Computed values

We ran r2SCAN+rVV10 on rescaled r2SCAN geometries on a H interstitial defect in trigonal tantalum nitride (Ta2N) [P-31m] (under 1 bar of H2, if no compound forms) (remark: not checked against measurements) and found that its log10 of the solubility in H atoms per host atom (100 °C) is -6.7, its log10 of the solubility in H atoms per host atom (400 °C) is -5.3 and its log10 of the solubility in H atoms per host atom (800 °C) is -4.6.
When a H interstitial defect in hexagonal Ti [P63/mmc] (under 1 bar of H2, if no compound forms) is calculated with RPBE on rescaled r2SCAN geometries (remark: beyond the dilute limit, so only a formal value), the log10 of the solubility in H atoms per host atom (100 °C) is 0.6, the log10 of the solubility in H atoms per host atom (400 °C) is -1.1 and the log10 of the solubility in H atoms per host atom (800 °C) is -1.9.